With r2SCAN, we obtain for tetragonal Rb$_{4}$RhO$_{5}$ (#79) (remark: the magnetic order is undecided) a magnetic moment of 0.00 μB per atom. Calculations on tetragonal Cs$_{2}$SnI$_{2}$Br$_{4}$ (#139) with r2SCAN+rVV10 yield a volume of 37.9 Å³ per atom.